Calculated properties

GGA-PBEsol predicts that KU2Te6 [Immm] (ε_[001] = +0.75%, uniaxial) has a density of states within about 0.2 eV of the Fermi level of 1.677 states/eV per atom, a spin polarisation near the Fermi level of 92.40 %, a largest spin moment on one atom of 1.917 μB, an energy relative to the unstrained cell of 0.168 meV/atom and a uniaxial stress, positive in tension of 0.209 GPa. GGA-PBEsol gives ordered Cd0.25Zn0.75S0.75Te0.25 [R3m] an elastic constant C33 of 110.5 GPa, an elastic constant C44 of 21.81 GPa, a Poisson's ratio (Hill average) of 0.326, a longitudinal speed of sound in a polycrystal of 4.511 km/s, a transverse speed of sound in a polycrystal of 2.292 km/s and an elastic Debye temperature of 270.5 K. MACE-MPA-0 (machine-learned potential) predicts that ordered Hf0.5Zr0.5Ag2 [Immm] has a bulk modulus of 105 GPa. r²SCAN gives Ba2BiAsO2Te3 [Cm] a computed smallest direct gap of 1.397 eV.